Computed values

chromium plutonium sulfide (CrPuS3) in Pnma; r2SCAN meta-GGA; ΔH_f: -1.6 eV atom⁻¹
(C3H7N2S3)(SCN) in P1; r²SCAN+D4; ΔH_f: 0.1 eV atom⁻¹
cesium rubidium hafnium fluoride (Cs2RbHfF7) in P4/mbm; r2SCAN meta-GGA; ΔH_f: -3.5 eV atom⁻¹
rubidium chromium fluoride (Rb3CrF6) in Fm-3m; r²SCAN+U; ΔH_f: -3.1 eV atom⁻¹
cobalt chromium oxide (CoCr3O6) in R-3; r²SCAN+U; ΔH_f: -2.1 eV atom⁻¹
cadmium aluminum chloride (CdAlCl4) in R-3; r²SCAN+D4; ΔH_f: -1.6 eV atom⁻¹
sodium magnesium cobalt hydride (NaMgCoH4) in I4mm, no spin; r2SCAN meta-GGA; ΔH_f: -0.1 eV atom⁻¹
CaNiPb intermetallic in Pnma; r2SCAN meta-GGA; ΔH_f: -0.3 eV atom⁻¹
vanadium iron boride (VFe2B2) in Pmmn; r2SCAN meta-GGA; ΔH_f: -0.5 eV atom⁻¹
copper bromide (CuBr) in P-3m1; r²SCAN+rVV10; ΔH_f: -0.3 eV atom⁻¹; vs experimental value: CuBr (F-43m): formation enthalpy -104.3 kJ/mol (298 K)
potassium copper manganese sulfide (KCuMn3S4) in Ima2; DFT (PBE); ΔH_f: -0.7 eV atom⁻¹
silver rhenium oxide (AgReO4) in I-42m; r2SCAN meta-GGA; ΔH_f: -1.4 eV atom⁻¹; vs experimental value: AgReO4 (I41/a): formation enthalpy -176 kcal/mol (298 K)